MnNi2Ga2 (P-3m1) / r²SCAN / gallium 4p occupation number per atom: 2.4 / gallium 4p band centre (filled states only, Fermi level at zero): -3.63 eV